DFT results

Task: estimate the r2SCAN+rVV10 result for the band of the C-C stretch of CH bonded to two C and Hf (the lower in wavenumber of 2 such; one mode per cell) at the reacting site before the step O-H* + O-Hf(C5H5)(NMe2)2* → (O)2Hf(C5H5)(NMe2)* + HNMe2 (earlier: HfCp(NMe2)3 binds at O-H and loses NMe2 as HNMe2) on amorphous SiO₂ surface with 4.1 OH groups per nm² (1.5 nm² per periodic cell) (remark: one small patch, and a learned potential made the glass).
Answer: mean length of the stretching bonds 1.416 Å and Cartesian force constant between the bond's two atoms (along the bond) 29.0 eV/Å²

Task: estimate the r2SCAN+rVV10 result for the band of the symmetric Al-C stretch of CH2 bonded to Al and C (mixed with the Hf-O stretch of OH bonded to Al and Hf; one mode per cell) at the reacting site after the step O-H* + AlEt3 → O-AlEt2* + C2H6 on hydroxylated m-HfO₂(1̄11) surface (OH coverage: 2.3 nm⁻² terminal, 2.3 nm⁻² bridging) (1.3 nm² per periodic cell) (remark: the product may have lower forms).
Answer: mean length of the stretching bonds 1.998 Å, Cartesian force constant between the bond's two atoms (along the bond) 9.9 eV/Å² and share of the named motion in the band 51 %

Q: What does r2SCAN+rVV10 give for the band of the Si-H stretch of SiH bonded to three C (the higher in wavenumber of 2 such; 2 modes per cell) beside the reacting site before the step SiH4(g) → SiH3* + H* (at two bonded surface atoms (bare Si and bare C)) on 4H-SiC(112̄0) with adsorbed H covering the rest of the surface (1.1 nm² per periodic cell)?
A: The mean length of the stretching bonds is 1.485 Å and the Cartesian force constant between the bond's two atoms (along the bond) is 16.2 eV/Å².

Q: What does r2SCAN+rVV10 give for the band of the symmetric Si-O stretch of O bonded to two Si (mixed with the symmetric Si-C stretch of CH3 bonded to Si; one mode per cell) at the reacting site after the step O-H* + SiMe3(NMe2) → O-SiMe3* + HNMe2 on fully passivated Si(100)-2×1 with one OH on each dimer atom along one side of the row and one H on each along the other (1.2 nm² per periodic cell) (remark: the product may have lower forms)?
A: The mean length of the stretching bonds is 1.652 Å, the Cartesian force constant between the bond's two atoms (along the bond) is 22.3 eV/Å² and the share of the named motion in the band is 57 %.

Task: estimate the r2SCAN+rVV10 result for the band of the Si-C stretch of CH3 bonded to Si (mixed with the rock of CH3 bonded to Si; 3 modes per cell) at the reacting site after the step N-H* + SiMe3(NMe2) → N-SiMe3* + HNMe2 on β-Si₃N₄(101̄0) with 4.5 NH₂/nm² and 4.5 NH/nm² (1.3 nm² per periodic cell) (remark: the product may have lower forms).
Answer: mean length of the stretching bonds 1.875 Å, Cartesian force constant between the bond's two atoms (along the bond) 14.3 eV/Å² and share of the named motion in the band 41 %

Q: What does r2SCAN+rVV10 give for the band of the symmetric N-C stretch of CH3 bonded to N (one mode per cell) at the reacting site before the step SiMe3* → SiMe2* + Me* (earlier: SiMe3(NMe2) dissociates at its bond to NMe2) on pristine Ru(0001) (1.0 nm² per periodic cell)?
A: The mean length of the stretching bonds is 1.462 Å and the Cartesian force constant between the bond's two atoms (along the bond) is 18.5 eV/Å².

Q: What does rev-vdW-DF2 give for the band of the Mo-C stretch of C bonded to three Mo, O and W (mixed with the skeletal bend at C bonded to O and W; skeletal bend at W bonded to five C and four Mo; the higher in wavenumber of 2 such; one mode per cell) at the reacting site after the step W(CO)6 → W(CO)5* + CO* on bare Mo(110) (1.1 nm² cell) (remark: the product may have lower forms)?
A: The mean length of the stretching bonds is 2.199 Å.